{"compound": "zinc-blende tungsten carbide", "method": "DFT-PBEsol", "density of states within about 0.2 eV of the Fermi level [states/eV per atom]": 0.519, "mean Fermi velocity [10⁵ m/s]": 4.414, "energy relative to the P4/nmm structure [meV/atom]": 347.2}
{"compound": "YRu3B2", "space_group": "P6/mmm", "method": "DFT-r2SCAN", "density of states within about 0.2 eV of the Fermi level [states/eV per atom]": 0.625}
{"compound": "Mg4Pt2PdAg", "space_group": "R-3m", "method": "SOGGA11", "density of states within about 0.2 eV of the Fermi level [states/eV per atom]": 0.337}
{"compound": "MgLaAgGa2", "space_group": "I-4m2", "method": "DFT-PBEsol", "density of states within about 0.2 eV of the Fermi level [states/eV per atom]": 0.496}
{"compound": "Ca2 In1 O6 W1", "space_group": "Fm-3m, #225", "system": "at 8 GPa", "method": "LAK", "remark": "doubtful: the average over energy may be far from the value at the Fermi level itself, and can even change the other way", "density of states within about 0.2 eV of the Fermi level [states/eV per atom]": 0.718}
{"compound": "Bi1 In2 Ni3", "space_group": "P6/mmm, #191", "system": "+2.25% biaxial strain in the (0001) plane", "method": "HSE03", "density of states within about 0.2 eV of the Fermi level [states/eV per atom]": 0.440}
{"compound": "Mn2Cu3Al", "space_group": "P4mm", "method": "mBEEF", "density of states within about 0.2 eV of the Fermi level [states/eV per atom]": 0.427, "spin polarisation near the Fermi level [%]": -23.55, "largest spin moment on one atom [μB]": 3.866, "experiment": "Mn2Cu3Al (cubic, Fd-3m): ordered moment 4.5 μB (for Mn, 4.2 K)"}
{"compound": "Si1 Sn3", "space_group": "I-42d, #122", "method": "LAK", "remark": "doubtful: the k-mesh, or the interpolation on it, may be too coarse", "density of states within about 0.2 eV of the Fermi level [states/eV per atom]": 0.467}
{"compound": "Co3 Cu1 W2", "space_group": "R-3m, #166", "system": "on the lattice of Nb2Co3Cu", "method": "DFT-PBEsol", "density of states within about 0.2 eV of the Fermi level [states/eV per atom]": 1.391, "spin polarisation near the Fermi level [%]": -21.07, "shear modulus (Hill average) [GPa]": 115.3, "Young's modulus (Hill average) [GPa]": 295.2, "elastic constant C11 [GPa]": 395.1, "elastic constant C12 [GPa]": 150.3}
{"compound": "Cr1 Ta7", "space_group": "I4/mmm, #139", "system": "on the lattice of V7Cr", "method": "HSE12s", "density of states within about 0.2 eV of the Fermi level [states/eV per atom]": 0.740}
{"compound": "Ag1 Li1 Ni2 Sc4", "space_group": "R-3m, #166", "method": "HISS", "density of states within about 0.2 eV of the Fermi level [states/eV per atom]": 0.550}
{"compound": "Co1 Fe2 Ge1", "space_group": "P4/mmm, #123", "method": "DFT (LDA)", "density of states within about 0.2 eV of the Fermi level [states/eV per atom]": 0.813, "mean Fermi velocity [10⁵ m/s]": 1.980, "spin polarisation near the Fermi level [%]": -67.42, "largest spin moment on one atom [μB]": 2.322}
{"compound": "As4 P1 Y5", "space_group": "Immm, #71", "system": "+1.6% biaxial strain in the (001) plane", "method": "DFT-PBEsol", "density of states within about 0.2 eV of the Fermi level [states/eV per atom]": 0.115, "energy relative to the unstrained cell [meV/atom]": 5.912, "mean in-plane stress, positive in tension [GPa]": 2.593}
{"compound": "Fe1 Nb8", "space_group": "Fmmm, #69", "system": "at 4 GPa", "method": "MS0", "density of states within about 0.2 eV of the Fermi level [states/eV per atom]": 0.939}
{"compound": "Cu1 Ni1 Y1 Zn1", "space_group": "R3m, #160", "system": "-2% uniaxial strain along [11-20]", "method": "DFT-PBEsol", "density of states within about 0.2 eV of the Fermi level [states/eV per atom]": 0.561, "mean Fermi velocity [10⁵ m/s]": 5.164, "energy relative to the unstrained cell [meV/atom]": 2.568, "uniaxial stress, positive in tension [GPa]": -2.515}
{"compound": "Ag2 Ca1 Ge1 S4", "space_group": "I-42m, #121", "method": "vdW-DF3-opt1", "density of states within about 0.2 eV of the Fermi level [states/eV per atom]": 0.015}
{"compound": "Al3 Ba2 In5", "space_group": "P-4m2, #115", "system": "at 0.5 GPa", "method": "DFT (LDA)", "remark": "doubtful", "density of states within about 0.2 eV of the Fermi level [states/eV per atom]": 0.293}
{"compound": "Ag1 Zn5", "space_group": "Cmmm, #65", "system": "-0.75% uniaxial strain along [010]", "method": "r2SCAN+rVV10", "density of states within about 0.2 eV of the Fermi level [states/eV per atom]": 0.273, "energy relative to the unstrained cell [meV/atom]": 0.284, "uniaxial stress, positive in tension [GPa]": -0.860}
{"compound": "Sr3Cd4Si2", "space_group": "C2/m", "method": "DFT-r2SCAN", "density of states within about 0.2 eV of the Fermi level [states/eV per atom]": 0.335}
{"compound": "Hf2 N4 Ti1 Zr1", "space_group": "Pmmm, #47", "method": "r2SCAN+SOC", "density of states within about 0.2 eV of the Fermi level [states/eV per atom]": 0.358}
{"compound": "PdZn2", "space_group": "C2/m", "system": "on the lattice of PdAu2", "method": "DFT-r2SCAN", "density of states within about 0.2 eV of the Fermi level [states/eV per atom]": 0.354}
{"compound": "Pt7Pd", "space_group": "Fm-3m", "system": "+0.75% biaxial strain in the (001) plane", "method": "DFT-PBEsol", "density of states within about 0.2 eV of the Fermi level [states/eV per atom]": 1.844, "energy relative to the unstrained cell [meV/atom]": 1.380, "mean in-plane stress, positive in tension [GPa]": 1.872}
{"compound": "Al5 Co1 Nb1 Ti3", "space_group": "P4mm, #99", "system": "-3% uniaxial strain along [001]", "method": "r2SCAN+rVV10", "density of states within about 0.2 eV of the Fermi level [states/eV per atom]": 0.739}
{"compound": "In2 Rh1", "space_group": "Fm-3m, #225", "method": "AM05", "density of states within about 0.2 eV of the Fermi level [states/eV per atom]": 0.511, "mean Fermi velocity [10⁵ m/s]": 8.509, "shear modulus (Hill average) [GPa]": 31.97, "Young's modulus (Hill average) [GPa]": 87.22, "elastic constant C11 [GPa]": 148.9, "elastic constant C12 [GPa]": 85.94}